DFT results

HSE06 on r2SCAN geometries run on amorphous InGaZnO4 of low density (4.75 g/cm³), O atom (bonded to 1 In, 1 Ga and 1 Zn at 1.80 to 2.10 Å), defect-free, quenched sample 4 (remark: such values missed their lab check; a learned potential made the glass) finished: ¹⁷O quadrupole coupling C_Q (eQV_zz/h) = 4.82 MHz